First-principles data

GeSiO4 (010) (P2_1/c), thickness t = 6.6 Å by revPBE+D3 → electron affinity χ 5.34 eV
GaInAsSb (11-20) (P3m1), thickness t = 6.5 Å by PBEsol → electron affinity χ 4.40 eV
Pt2SSe3 (P2/m), sheet, 1 layer by PBEsol → electron affinity χ 4.61 eV
Sn2GeSe6 (C2/m), 2D slab, N = 2 layers by r2SCAN → electron affinity χ 5.53 eV
La2Si3N4O3 (P-421m), (100) surface, 3.9 Å film by PBE → electron affinity χ 1.69 eV
ScGe2SbSe5 (P3m1), 2D slab, 1-layer by r2SCAN (remark: doubtful) → electron affinity χ 5.52 eV
SnO2 (P3121), (10-10) surface, 7.6 Å film by PBE+D3(BJ) → electron affinity χ 5.82 eV; vs experiment: SnO2 (P42/mnm): electron affinity = 4.9 eV
AlP (aluminium phosphide), (110)-oriented film, roughly 10 Å in thickness, outermost P sites occupied by N by PBE → electron affinity χ 4.45 eV
SnSiO4 (100) (I-4), thickness t = 10.5 Å by HSE06@PBE → electron affinity χ 5.01 eV
low cristobalite (silicon dioxide), (001) facet, thickness t = 15.8 Å by PBE+D3(BJ) → electron affinity χ 4.08 eV; vs experiment: SiO2 (phase not stated): electron affinity = 0.9 eV
Hg3SeTe2 (11-20) (P3m1), thickness t = 9.1 Å by PBE → electron affinity χ 4.24 eV
MgCdS2 (11-20) (P3m1), thickness t = 6.0 Å by HSE06@PBE → electron affinity χ 3.20 eV
PbHgTe2 (P3m1), sheet, 1 layer by HSE06@PBE (remark: doubtful) → electron affinity χ 4.39 eV
Al3As2Sb (11-20) (P3m1), thickness t = 4.1 Å by PBEsol → electron affinity χ 3.79 eV
HfO2, (001) film, about 8 Å thick, with V for the outermost Hf by LDA → electron affinity χ 4.41 eV
HfZrO4 (hafnium zirconate) (Pmmn), (100) facet, thickness t = 7.2 Å by HSE06@PBE → electron affinity χ 1.70 eV
GeSb2S2Te2 (R3m), sheet, 2 layers by rev-vdW-DF2 (remark: doubtful) → electron affinity χ 4.26 eV
Cd3Hg2S4Se (11-20) (R3m), thickness t = 6.4 Å by PBE → electron affinity χ 4.44 eV
CoAlO3 (0001) (R-3), thickness t = 17.1 Å by TPSS → electron affinity χ 5.16 eV
orthorhombic zinc germanium dinitride (100) (Pna2_1), thickness t = 5.4 Å by PBEsol → electron affinity χ 4.12 eV
Al2GeSiO7 (010) (Cm), thickness t = 11.8 Å by r2SCAN → electron affinity χ 3.71 eV
α-germanium monotelluride (11-20), thickness t = 8.5 Å by HSEsol → electron affinity χ 4.10 eV; vs experiment: GeTe (R3m): electron affinity = 4.2 eV (2e+20 carriers per cm³, from Al-Al2O3-GeTe junction, tunnelling)
InSb, (110) film, about 9 Å thick, with P for the outermost Sb by r2SCAN → electron affinity χ 4.41 eV
SnGeSeTe (11-20) (R3m), thickness t = 4.2 Å by PBEsol → electron affinity χ 3.92 eV